HSE06 on r2SCAN+rVV10 geometries gives wurtzite-type GaN with calcium substituted on 8.33% and titanium on 8.33% of the cation sites ((0001) thin film, in-plane biaxial strain -2%, one Ga40Ca4Ti4N48 quasirandom supercell, homogeneous ferroelectric switching along the path through the planar h-BN-like configuration) (remark: not checked against measurements) a ferroelectric switching barrier of 567.5 meV per formula unit.

rev-vdW-DF2 predicts that Pt(PF3)_ads → Pt_ads + PF3_ads on platinum (111) has a Pt-P bond length in the transition state (breaking bond) of 2.64 Å, an abs(ν_imag) at the TS, rigid slab of 67 cm-1, a net atomic Bader charges summed over the adsorbate in the transition state of 0.09 e and a zero-point energy correction to the forward activation energy of -0.02 eV.

DFT-HSE06 predicts that substitutional sulfur next to substitutional platinum in diamond cubic Si (charge 0, spin 1, about C3v symmetry, nucleus: Si with 4 Si at 2.36 Å, 5.94 Å from the atom with the most spin, mean of 6 alike) (remark: the ground state is unsure; sensitive to the k-mesh) has a ∫(ρ↑ − ρ↓) dV over the atom's Voronoi cell of 0.035 electrons, a s-orbital spin population in the atom's PAW sphere of 0.004 electrons, an atomic p spin population ρ_p (PAW sphere) of 0.013 electrons and a d-orbital spin population in the atom's PAW sphere of 0.001 electrons.

transition-state theory on r2SCAN+rVV10 gives the reaction Hf-O + CH3OH → Hf-OCH3 + H-O of one molecule with one Hf-O bond in glassy HfSiO4 (cleavage of one 2 Å bond chosen for a low-lying transition state, between an attacked Hf bonded to 6 O and a leaving O bonded to 1 Si and 1 Hf with a bond angle of 164°) (remark: not checked against measurements; a learned potential made the glass; other bonds change too; the search is unsure in glasses with a metal; no tunnelling or back reaction) a reaction rate per bond at 400 °C in equilibrium with a gas reservoir at 1 bar (log10 of the value in s⁻¹) of 8.1 and a reaction rate per bond at 900 °C in equilibrium with a gas reservoir at 1 bar (log10 of the value in s⁻¹) of 6.0.

DFT-r2SCAN predicts that interstitial H near the interface of SiO2 on Si(001) under 1.5% biaxial compression (1.4 Å into the amorphous SiO2 from interface 1, bonded to 1 Si at charge +1, bonded to 1 O at charge -1) (remark: one site in one model; one charge is only metastable; its rebonding leaves an atom further out short of a bond; the H stays a proton, with its electrons on the stack's own atoms; the same calculation in HSE06 missed its lab check) has a (+1/0) charge transition level above the Si VBM of 1.24 eV, a (+1/-1) charge transition level above the Si VBM of 1.04 eV and a (0/-1) charge transition level above the Si VBM of 0.84 eV.

DFT-PBEsol predicts that interstitial zirconium (Zr_{i}) diffusion in hexagonal La2O3 (path: the lowest for long-range travel within one plane, charge +2) (remark: a rival form or path lies close; the supercell may bias an open shell's anisotropy; not checked against measurements) has a lowest eigenvalue of the saddle-point elastic dipole tensor relative to the orientation-averaged ground state (positive for lattice expansion) of 0.0 eV, an intermediate principal value of the saddle-point elastic dipole tensor relative to the orientation-averaged ground state (positive = expansive) of 4.0 eV and a ΔP_max, largest principal elastic dipole of the transition state after subtracting the orientation-averaged ground-state dipole (positive for dilatation of the crystal) of 25.7 eV.

PBEsol on r2SCAN geometries gives vacancy-mediated migration of nickel in AlOs (Pm-3m) (occupying the Os lattice site, associated with a missing Os atom) (remark: the same calculation in r2SCAN missed its lab check; an upper bound) an extrinsic diffusion activation energy (fixed vacancy concentration) of 2.97 eV.

BEEF-vdW on rescaled rev-vdW-DF2 geometries gives atomic H on the ferromagnetically ordered Ni(100) surface (H areal density 1.8 nm⁻², minimum-energy site) (remark: the same calculation in rev-vdW-DF2 missed its lab check on pure metals) a ΔE_H = E(H*) − E(*) − ½ E(H2, gas) of -0.27 eV.

RPBE-D3//r2SCAN+rVV10 predicts that F2 adsorbed on the hydroxylated monoclinic HfO2 (001) surface (7.6 bridging OH/nm²) (not dissociated, surface concentration 0.95E14 cm-2) (remark: not checked against measurements; at best metastable, as a reacted form is lower in r2SCAN+rVV10) has a binding energy to the surface (negative if bound) of -0.20 eV.

harmonic transition-state theory on r2SCAN+rVV10//rev-vdW-DF2 gives the reaction Ir(EtCp)(CO)2* → Ir(CO)2* + (EtCp)* on Ir(111) precovered with 5.6 NH per nm² (1.61 nm² cell) (remark: the same calculation in rev-vdW-DF2 missed its lab check on clean surfaces' barriers; the layer rearranges into a higher form than its reference, and a lower one may exist; an adsorbate's ring lies on the surface, and has nearly left its metal; the layer has a lower arrangement that the search missed; the barrier may be too high, as the path starts above the reactants' lowest state; the search may have missed a lower arrangement of the layer; no saddle, and the path may rise further; may be too fast, as any rise to the separated fragments isn't counted) a log10(k_f/s⁻¹) at 200 °C of 3.7, a log10(k_f/s⁻¹) at 300 °C of 5.4 and a log10(k_f/s⁻¹) at 400 °C of 6.6.

LAK on r2SCAN geometries predicts that an O atom (bonded to 1 In and 2 Ga; 3.41 Å from the defect) at an O vacancy with one H 3.1 Å away (charge -1; as H on metal; the missing O was bonded to 2 Ga and 1 Zn; the metals nearest to the vacant site are In at 1.8 Å, Zn at 2.1 Å, Ga at 2.7 Å, In at 3.0 Å and Ga at 3.1 Å) in amorphous InGaZnO_x (In/Ga/Zn molar ratio 1/1/2) (remark: such values missed their lab check; a learned potential made the glass; it may ionize in a larger cell; metals trap two of the electrons, and in HSE06 such forms are almost never as stable as charge +1) has a C_Q (e²qQ/h) of ¹⁷O of -3.20 MHz.

r2SCAN ΔSCF gives a substitutional germanium impurity at the gallium site next to a substitutional beryllium impurity at the gallium site in beta-Ga2O3 (charge 0, on the Ga site with 4 O at 1.84 to 1.87 Å, atom: Be with 4 O at 1.64 to 1.78 Å, part of the defect) (remark: such values missed their lab check, which had only other elements; functionals differ on Be's initial-state shifts) an initial-state component of the Be 1s XPS chemical shift, referenced to beryllium substituting for gallium in the -1 charge state of 0.59 eV and a core-hole screening contribution to the Be 1s binding-energy shift with respect to substitutional Be_Ga with charge -1 of -0.02 eV.

DFT-r2SCAN gives P on Si's site next to interstitial O in α-quartz SiO2 (P3221) (net spin 1 μB at charge 0 and 0 μB at charge -1, in a metastable form at charge 0) (remark: one vibration describes it poorly; from an extrapolated curve; such barriers missed their lab check, and real ones can be far lower) a ΔE_b for e⁻ capture (Marcus), initial charge state 0 of 0.81 eV, a hole capture barrier E_b (classical, CCD, initial charge state q = -1) of 0.06 eV and a non-radiative hole-capture barrier by Marcus theory, starting from charge state -1 of 0.00 eV.

rev-vdW-DF2 predicts that the band of the Ge-H stretch of GeH bonded to Ge and two Si (one mode per cell) at the reacting site before the step O-H* + MoO2Cl2 → O-MoO2Cl* + HCl on Si0.5Ge0.5(100) with OH at each dimer's Si site and H at its Ge site, arranged on alternate sides of the dimer row (cell covering 1.2 square nanometres) (remark: one random arrangement of the alloy) has a harmonic vibrational wavenumber ν̃ of 1948 cm-1.

DFT-PBEsol predicts that Al diffusion along the coincidence interface of Cu(111) with Mo(110) (10:8 surface unit cells, twist angle 5.3°, in-plane strain in Mo of 0.3% and -1.7%) (remark: the same calculation in r2SCAN missed its lab check; an idealized interface) has a diffusion activation energy along [-101], including any defect formation of 1.90 eV, a diffusion activation energy along [1-21], including any defect formation of 1.88 eV, a change in diffusion activation energy from bulk to boundary (direction of lowest activation energy) of -0.10 eV and a Q_gb,min − Q_bulk + E_seg of -0.28 eV.

LAK on r2SCAN geometries gives a Zn atom (bonded to 4 O at 1.84 to 2.14 Å) in a-Ga-Zn-O (cation ratio Ga:Zn = 1:2) (melt-quench model no. 7, without defects) (remark: such values missed their lab check; a learned potential made the glass; the sign means little, as η is near 1) a nuclear quadrupole coupling constant C_Q of ⁶⁷Zn of 26.8 MHz.